Computed values

Formula, System, Functional, Remark, Electron effective mass [electron masses]
half-Heusler ZrCoBi, +3% isotropic strain within the (110) plane, DFT-r2SCAN, doubtful, 1.64